Computed values

compound; symmetry; case; method; remark; result
LaYSc2O6; P-6m2; +3% uniaxial strain parallel to [1-100]; PET-OMAD-S (machine-learned potential); -; "strain-induced change in total energy 5.741 meV atom⁻¹; stress along the uniaxial loading direction (positive for tension) 4.080 GPa"
La4S5O; Cm; (001) biaxial strain, ε = -3.6%; SevenNet-0+D3(BJ) (machine-learned potential); -; volume per atom 24 Å3/atom
ZnTeO4; P2/c; -; HSE06@PBE; -; computed lowest direct bandgap 2.539 eV
Cs3NbO8; I-42m; -; DFT (LDA); doubtful: it includes the strain energy of another functional's geometry; formation energy per atom -1.7 eV per atom